DFT results

HSE06 on r2SCAN geometries gives an O atom (bonded to 2 In and 2 Zn; 3.56 Å from the defect) at interstitial H (charge +1; as a hydroxyl; nearest metals Zn at 2.4 Å, Zn at 2.5 Å, Zn at 2.6 Å, Ga at 2.6 Å and In at 2.6 Å) in amorphous InGaZnO4 generated with a cooling rate of 270 K/ps (remark: such values missed their lab check; a learned potential made the glass) a ¹⁷O quadrupole coupling C_Q (eQV_zz/h) of 2.07 MHz.